Compound  Space group  Case  Theory  Lowest zone-center optical phonon frequency (negative if imaginary) [cm^-1]
trigonal Sn2SrP2  #164  -  PET-OMat-S (machine-learned potential)  73.57
B2 TiRu  Pm-3m  +2% biaxial strain in the (110) plane  PET-OMat-S (machine-learned potential)  191.3